Mg substituting for Ni at the Σ9 (221)[1-10] symmetric tilt grain boundary in CsCl-type NiAl, on the most open Ni site of the GB, 1 solute/0.74 nm²
functional: r2SCAN
remark: not checked against measurements
segregation energy from a substitutional site in bulk NiAl (negative if bound): -0.34 eV

Ru substituting for Al at the coincidence interface of NiAl(110) with O-terminated α-quartz SiO2(0001), one solute atom per 1.74 nm², matched at 15:8 surface cells, rotated by 30°, SiO2 strained by 2.9% and 0.8%
functional: PBEsol
remark: not checked against measurements; an idealized interface, with no sites tried inside the SiO2; the partner has distorted
segregation energy from a substitutional site in bulk NiAl (negative if bound) (most stable site): -0.17 eV

Si at a Ni site of the metastable coincidence interface joining the (110) face of NiAl to the N-terminated (000-1) face of wurtzite AlN, A = 0.93 nm² per solute, coincidence lattice of 8:11 surface meshes, azimuthal rotation 12.4°, AlN strained by 3.7% and -2.7%
functional: PBEsol
remark: not checked against measurements; an idealized interface, with no sites tried inside the AlN; the clean interface may be only metastable
segregation energy from a substitutional site in bulk NiAl (negative if bound) (most stable site): -2.57 eV